[PBEsol] SnPb₃S₃Se [R3m], neutral sulfur-on-selenium antisite, 32-atom supercell, elemental reference states: formation energy = 0.0 eV